First-principles data

formula	symmetry	system	functional	remark	result
β-carborundum	-	ε_biax = +1% in the (001) plane, all other strains zero	Tersoff (force field)	-	energy relative to the unstrained cell 3.346 meV/atom; mean in-plane stress, positive in tension 5.069 GPa
cubic copper tin oxide (Cu3Sn4O12)	No. 204	-	WC	-	density of states within about 0.4 eV of the Fermi level 0.315 states/eV per atom; spin polarisation near the Fermi level 36.31 %; largest spin moment on one atom 0.181 μB
trigonal HfSn3S2Se6	No. 156	ε_biax = +1.6% in the (0001) plane, all other strains zero	PBE+D3(BJ)	doubtful	hole mass (harmonic mean over directions) 0.565 m_e
ordered TiCl1.5Br1.5	-	two-dimensional crystal	DFT (LDA)	-	calculated band gap 0.00 eV